We ran CAM-B3LYP on MnGe₄S₅ (space group I4) (spin-polarized, FM) and found that its largest spin moment on one atom is 4.511 μB.